Q: What does DFT-HSE06 give for LaHgHfBi$_{3}$ in P2$_{1}$/m?
A: The density of states within about 0.4 eV of the Fermi level is 0.311 states/eV per atom.